Relaxed structures from a DFT study of these cases:
- bulk wurtzite Al0.67Sc0.33N; ordered alloy with zigzag chains of the rarer cation, stress-free
- bulk bcc Mo; stress-free
- a shorted capacitor of wurtzite Al0.67Sc0.33N (0001) between Mo(110) electrodes; 8 cation planes thick, ordered alloy with zigzag chains of the rarer cation, bcc Mo strained to fit the film, single domain

They can include metastable forms, forms that only their symmetry keeps from distorting, and reference structures, such as a clean host or a free molecule. Many lattices were held, and may come from another functional. Learned potentials proposed many of the starting structures, and made any amorphous part.

A periodic stack of film and electrode (42 Al, 9 In, 60 Mo, 72 N and 21 Sc atoms), relaxed in r2SCAN+rVV10 with its third lattice vector free:
204
Lattice="5.6364 0 0 -2.8182 14.7152 0 -1.6129 6.1545 32.0871" pbc="T T T"
Al -0.065 6.532 0.016
N 2.871 1.804 1.8
N 0.016 3.087 1.828
N 3 11.636 1.812
N 0.154 12.845 1.784
N 0.061 6.63 1.886
N 2.87 7.957 1.867
N 2.632 14.723 2.046
N 2.591 4.861 2.085
N -0.135 9.763 2.058
Sc -0.885 14.659 2.239
Sc 1.975 9.803 2.287
Sc -0.955 4.881 2.363
Al -0.974 8.09 2.445
Al 1.897 13.018 2.439
Al 4.626 1.663 2.467
Al 1.794 3.188 2.468
Al 1.821 6.547 2.498
Al -0.897 11.455 2.459
N 4.56 1.762 4.329
N 1.731 3.069 4.337
N -1.046 7.994 4.329
N -1.012 11.564 4.326
N 1.798 12.901 4.309
N 1.765 6.653 4.371
N -0.796 14.67 4.43
N -0.839 4.874 4.526
N 2.037 9.788 4.483
Sc -0.052 9.769 4.801
Sc -2.876 14.695 4.787
Al 2.787 1.624 4.916
Al -0.04 3.195 4.941
Sc 2.711 4.858 4.851
Al -0.023 6.551 4.938
Al 2.818 8.106 4.929
Al 2.84 11.461 4.915
Al 0.017 13.019 4.912
N 2.867 1.725 6.795
N 0.044 3.094 6.814
N 0.055 6.651 6.816
N 2.887 8.005 6.818
N 2.899 11.57 6.794
N 0.079 12.92 6.795
N 2.645 4.869 7.026
N -0.152 9.777 6.984
N 2.667 14.689 6.956
Sc -0.898 4.877 7.342
Sc 1.932 9.793 7.315
Al 4.653 1.631 7.393
Al 1.831 3.173 7.394
Al 1.833 6.564 7.409
Al -0.967 8.104 7.413
Al -0.957 11.463 7.383
Al 1.862 13.019 7.389
Sc -0.907 14.674 7.357
N 1.758 3.066 9.26
N 1.751 6.671 9.294
N -1.039 8 9.303
N -1.039 11.563 9.262
N 1.781 12.92 9.274
N 1.759 16.443 9.273
N -0.813 4.871 9.531
N 2.007 9.793 9.478
N -0.834 14.679 9.533
Sc 2.697 4.862 9.757
Sc -0.082 9.793 9.799
Al -0.003 3.159 9.881
Al -0.008 6.562 9.933
Al 2.81 8.104 9.875
Al 2.824 11.475 9.879
Al 0.002 12.988 9.888
Sc -2.926 14.686 9.867
Al -0.011 16.376 9.902
N 0.086 3.042 11.748
N 2.892 7.994 11.744
N 2.906 11.57 11.753
N 0.088 12.868 11.756
N 0.082 16.5 11.773
N 2.611 4.861 11.879
N 0.069 6.658 11.864
N -0.166 9.79 11.973
N 2.639 14.674 12.067
Sc -0.939 4.803 12.167
Sc -0.847 14.681 12.227
Sc 1.939 9.782 12.259
Al 1.835 3.201 12.424
Al 1.906 6.538 12.362
Al -0.997 8.138 12.353
Al -0.975 11.47 12.403
Al 1.837 12.956 12.405
Al 1.834 16.391 12.415
N 1.765 3.108 14.305
N -0.799 4.877 14.273
Al -0.001 6.51 14.342
N 1.817 6.661 14.26
N -1.039 8.016 14.255
N -1.043 11.538 14.288
N 1.768 12.871 14.284
N -0.8 14.66 14.318
N 1.768 16.49 14.296
N 2.014 9.761 14.365
Sc -2.883 14.681 14.54
Sc -0.042 9.777 14.717
Al -0.028 3.255 14.934
Sc 2.794 4.879 14.906
Al 2.827 8.107 14.946
Al 2.808 11.434 14.938
Al -0.012 13.004 14.922
Al -0.03 16.339 14.896
N -0.124 3.291 16.798
N 2.946 8.091 16.808
N 2.793 11.452 16.799
N -0.035 12.972 16.786
N -0.052 16.265 16.75
N 2.737 4.974 16.921
In -1.324 14.629 17.237
In 1.624 9.734 17.33
In 1.839 16.24 17.734
In -1.008 17.914 17.722
In -0.991 4.924 17.929
In 1.769 13.04 17.946
In 1.836 6.59 18.002
In -0.877 8.125 18.011
In -1.03 11.388 17.956
N 2.234 9.724 19.436
N -1.27 14.736 19.421
N 0.703 17.927 19.367
Mo 0.064 6.441 20.394
Mo -1.849 8.981 20.577
Mo 1.932 11.35 20.633
Mo -2.803 13.748 20.597
Mo 0.08 13.79 20.578
Mo -1.928 16.256 20.554
Mo 1.125 16.29 20.553
Mo -0.827 18.661 20.588
Mo -0.784 4.046 20.686
Mo 2.921 6.484 20.694
Mo 0.908 8.851 20.685
Mo -0.75 11.395 20.741
Mo 1.013 5.255 22.82
Mo 3.841 5.251 22.798
Mo 1.959 7.678 22.792
Mo 2.898 10.135 22.833
Mo -1.793 12.587 22.825
Mo -0.854 15.044 22.776
Mo 1.948 15.032 22.819
Mo -2.763 17.493 22.821
Mo 0.042 17.499 22.783
Mo -0.868 7.674 22.855
Mo 0.085 10.12 22.861
Mo 1.033 12.586 22.869
Mo 0.091 6.465 25.027
Mo -2.738 13.83 25.018
Mo 0.06 13.8 25.037
Mo -1.81 16.275 25.019
Mo 0.983 16.258 25.028
Mo -3.72 18.713 25.007
Mo -0.871 18.728 25.03
Mo 2.891 6.457 25.067
Mo -1.789 8.9 25.079
Mo 1.037 8.916 25.065
Mo -0.865 11.358 25.082
Mo 1.985 11.378 25.066
Mo 3.798 5.232 27.245
Mo -0.911 15.043 27.233
Mo 1.907 15.047 27.192
Mo -2.825 17.516 27.195
Mo -0.814 7.683 27.316
Mo 1.974 7.676 27.296
Mo 2.971 10.118 27.329
Mo 0.15 10.156 27.322
Mo -1.739 12.597 27.301
Mo 1.088 12.593 27.263
Mo 0.005 17.482 27.305
Mo -1.857 19.914 27.263
Mo -2.19 16.469 29.316
Mo 2.811 6.553 29.368
Mo 2.238 11.318 29.439
Mo 0.207 13.757 29.398
Mo -0.91 18.702 29.44
Mo 0.052 6.267 29.501
Mo -1.579 8.813 29.482
Mo 1.081 8.949 29.536
Mo -0.839 11.436 29.527
Mo -2.727 13.997 29.53
Mo 0.647 16.053 29.6
Mo -3.914 18.712 29.576
N 2.776 8.003 31.19
N -2.551 17.772 31.168
N -0.092 9.156 31.348
N 0.261 19.067 31.336
N 0.069 12.794 31.388
N -2.656 14.138 31.592
N 3.085 11.071 31.721
N 0.489 15.971 31.829
Sc 3.924 6.211 31.944
Sc -1.617 15.906 31.941
N -2.464 20.819 31.852
Al 1.07 7.79 32.032
Sc 0.989 10.988 31.985
Al -1.56 19.195 32.015
Al -1.807 9.392 32.074
Al 1.193 14.23 32.067
Al 1.294 17.63 32.054

A periodic stack of film and electrode (42 Al, 9 In, 60 Mo, 72 N and 21 Sc atoms), relaxed in r2SCAN+rVV10 with its third lattice vector free:
204
Lattice="5.6364 0 0 -2.8182 14.7152 0 0.2829 -1.2101 32.3931" pbc="T T T"
N 0.098 6.759 1.604
N 2.911 8.08 1.637
N 2.864 11.635 1.801
N 2.894 1.821 1.872
N 0.074 3.176 1.878
N 0.054 13.021 1.896
N 2.667 4.943 2.023
N -0.154 9.897 2.041
N 5.479 0.049 2.199
Sc -0.871 4.959 2.279
Al 1.869 6.638 2.267
Al -0.949 8.196 2.276
Sc 1.922 9.869 2.31
Sc 1.915 0.071 2.423
Al 1.848 3.269 2.428
Al -0.995 11.557 2.407
Al 1.846 13.083 2.445
Al 4.67 1.736 2.458
N 1.743 6.771 4.162
N -1.073 8.054 4.169
N 4.58 1.854 4.338
N 1.779 3.194 4.311
N -1.07 11.644 4.292
N 1.75 12.958 4.322
N -0.814 4.971 4.45
N 1.997 9.857 4.465
N 2.003 0.061 4.574
Sc 2.728 4.991 4.742
Sc -0.108 9.847 4.73
Sc 5.523 0.049 4.781
Al -0.013 6.652 4.829
Al 2.802 8.171 4.827
Al 2.811 1.758 4.923
Al -0.008 3.296 4.882
Al 2.798 11.533 4.895
Al -0.019 13.071 4.906
N 0.072 6.757 6.71
N 2.888 8.066 6.708
N 2.878 1.856 6.795
N 0.06 3.2 6.769
N 2.876 11.631 6.775
N 0.059 12.971 6.782
N 2.646 4.974 6.925
N -0.179 9.856 6.92
N 5.455 0.056 6.972
Sc 1.917 0.056 7.233
Sc -0.905 4.977 7.245
Sc 1.909 9.848 7.234
Al 1.839 6.644 7.336
Al -0.98 8.182 7.331
Al 4.66 1.747 7.36
Al 1.839 3.3 7.359
Al -0.979 11.531 7.358
Al 1.838 13.083 7.362
N 4.586 1.845 9.242
N 1.766 3.196 9.246
N 1.751 6.749 9.215
N -1.067 8.077 9.211
N -1.048 11.637 9.243
N 1.768 12.987 9.242
N 2.001 0.059 9.423
N -0.83 4.966 9.425
N 1.993 9.862 9.417
Sc 5.551 0.06 9.72
Sc 2.72 4.973 9.746
Sc -0.094 9.853 9.732
Al 2.806 1.74 9.826
Al -0.016 3.286 9.832
Al -0.023 6.644 9.823
Al 2.797 8.183 9.82
Al 2.804 11.544 9.822
Al -0.011 13.095 9.825
N 2.88 1.837 11.714
N 0.055 3.18 11.715
N 0.051 6.748 11.699
N 2.872 8.079 11.699
N 2.883 11.651 11.705
N 0.069 13 11.711
N 5.476 0.064 11.905
N 2.633 4.97 11.929
N -0.173 9.855 11.908
Sc 1.919 0.06 12.225
Sc -0.901 4.962 12.209
Sc 1.925 9.869 12.198
Al 4.657 1.734 12.314
Al 1.831 3.272 12.308
Al 1.817 6.657 12.315
Al -0.994 8.176 12.307
Al -0.971 11.551 12.285
Al 1.851 13.101 12.3
N 4.58 1.83 14.202
N 1.754 3.162 14.186
N 1.717 6.772 14.196
N -1.088 8.069 14.186
N -1.033 11.649 14.157
N 1.785 13.004 14.184
N 2 0.061 14.438
N -0.825 4.954 14.373
N 2.011 9.879 14.368
Sc 2.703 4.972 14.631
Sc -0.087 9.851 14.64
Sc 5.545 0.062 14.733
Al 2.808 1.753 14.812
Al -0.017 3.282 14.788
Al -0.055 6.638 14.809
Al 2.781 8.19 14.794
Al 2.834 11.553 14.755
Al 0.003 13.076 14.774
N 2.957 11.655 16.631
N 0.108 12.944 16.641
N 2.9 1.883 16.712
N 0.058 3.172 16.671
N 2.562 4.98 16.733
N -0.021 6.744 16.707
N 2.839 8.08 16.694
N -0.147 9.833 16.78
N 5.457 0.055 16.949
Sc 1.965 0.03 17.193
Sc 4.647 4.938 17.221
Sc 1.928 9.901 17.169
Al 4.678 1.748 17.309
Al 1.832 3.333 17.273
Al 1.772 6.616 17.252
Al -1.019 8.237 17.3
Al -0.898 11.484 17.266
Al 1.885 13.055 17.262
Mo 5.236 0.003 19.492
Mo 3.335 2.443 19.785
Mo 0.515 2.59 19.776
Mo 1.584 4.971 19.763
Mo 0.436 9.868 19.784
Mo 2.37 0.001 19.948
Mo -0.319 7.292 19.864
Mo 2.478 7.452 19.865
Mo 3.347 9.853 19.938
Mo -1.437 12.33 19.897
Mo 1.402 12.293 19.859
Mo 4.321 4.932 20.008
Mo 1.424 1.24 21.937
Mo 4.304 1.265 21.928
Mo -0.356 3.709 22.001
Mo 2.418 3.71 21.987
Mo 1.472 8.604 22.046
Mo -0.419 11.043 22.02
Mo 2.36 11.031 22.032
Mo -2.341 13.503 21.999
Mo 0.541 13.518 21.987
Mo 0.591 6.17 22.052
Mo 3.372 6.174 22.067
Mo -1.312 8.614 22.064
Mo 2.384 0.035 24.168
Mo 5.207 0.04 24.181
Mo 0.534 2.494 24.184
Mo 3.348 2.489 24.169
Mo -1.373 12.278 24.205
Mo 1.422 12.282 24.215
Mo 1.491 4.939 24.275
Mo 4.31 4.947 24.26
Mo -0.378 7.378 24.334
Mo 2.439 7.389 24.334
Mo 0.526 9.815 24.309
Mo 3.358 9.817 24.279
Mo 1.459 1.262 26.362
Mo 4.271 1.262 26.367
Mo -0.414 3.688 26.448
Mo 2.431 3.709 26.434
Mo 2.4 11.1 26.443
Mo -2.33 13.529 26.353
Mo 0.506 13.531 26.411
Mo -0.405 11.059 26.482
Mo 0.542 6.135 26.554
Mo 3.376 6.13 26.553
Mo -1.303 8.577 26.612
Mo 1.53 8.567 26.602
Mo 2.267 0.081 28.471
Mo 0.498 2.484 28.551
Mo 3.056 10.069 28.604
Mo 1.474 12.408 28.609
Mo 5.105 0.175 28.666
Mo 3.233 2.448 28.673
Mo -1.45 12.438 28.725
Mo 1.677 4.839 28.832
Mo 4.466 4.833 28.83
N -1.167 8.606 28.776
N 1.644 8.61 28.76
Mo 0.242 10.087 28.816
Mo 3.066 7.139 29.077
Mo 0.248 7.169 29.122
N 3.54 0.779 29.855
N 0.067 11.788 29.904
N 2.853 13.333 29.877
N 0.291 3.888 29.977
N 3.089 3.903 30.032
N -1.142 6.331 30.391
N 1.633 6.344 30.388
In 0.221 5.173 31.827
In 3.057 7.411 31.921
In 3.094 10.471 31.907
In 3.125 0.308 32.034
In 0.358 1.954 31.981
In 0.244 8.941 32.025
In 5.89 -1.119 32.123
In 3.205 3.253 32.11
In 0.302 12.024 32.093
